Simulation summary

SeO3 (R-3c) by EV93 => conduction-band effective mass 0.49 m_0
Sn₂SiTe₂SeS (Cm, monoclinic) by r2SCAN (remark: doubtful) => conduction-band effective mass 0.48 m_0
Ge₃ZnO₄ (Pm, monoclinic) by rVV10 => conduction-band effective mass 0.56 m_0
TlNbOBr₄ (C2, monoclinic) by r2SCAN+rVV10 => conduction-band effective mass 0.93 m_0
PbMnBr₄ (P2/m, monoclinic) by r2SCAN+rVV10 (remark: doubtful) => conduction-band effective mass 1.81 m_0
Sc₂Se₃ (R3̄m, rhombohedral) by sX-LDA => conduction-band effective mass 0.59 m_0
CoAsO₄ (C2/m, monoclinic), ultrathin sheet, 1 layer by HSE06+D3 => conduction-band effective mass 0.83 m_0
Sb₃AsSe₈ (Cm, monoclinic) by r2SCAN => conduction-band effective mass 0.32 m_0
ordered CdS₀.₆Te₀.₄ (Imm2, orthorhombic) by r2SCAN => conduction-band effective mass 0.11 m_0
PbGe₃O₈ (P2, monoclinic) by r2SCAN => conduction-band effective mass 0.18 m_0
LaBiO₂IBr (Imm2, orthorhombic) by r2SCAN+rVV10 => conduction-band effective mass 0.29 m_0
BaBi₂B₂O₇ (R32, rhombohedral) by PBEsol => conduction-band effective mass 0.58 m_0